{"compound": "amorphous Al2O3 with 7.2 F per nm²", "system": "Al atom (bonded to 2 C and Cl, and to F of the surface) of intact adsorbed AlMe2Cl, coverage 0.90 per nm²", "method": "HSE06 ΔSCF on r²SCAN+rVV10 geometries", "remark": "not checked against measurements; one small patch, and a learned potential made the glass; the surface is metastable, as it has a lower form; a bond of the surface opens", "core-level Al 2p3/2 binding-energy shift (relative to Al bonded to 2 C and Cl in gaseous AlMe2Cl) [eV]": -0.37}